Simulation summary

| crystal | system | theory | d(Te–O_phosphoryl) [Å] | d_min(Te–OH) [Å] | d_max(Te–OH) [Å] |
|---|---|---|---|---|---|
| [Te(PO4)(OH)5]²⁻ dissolved in water | octahedral, singlet, ligand bound by 1 phosphoryl O; ligand, in any protonation state: phosphate | B3LYP-D4/C-PCM with no outer waters | 1.976 | 1.958 | 1.986 |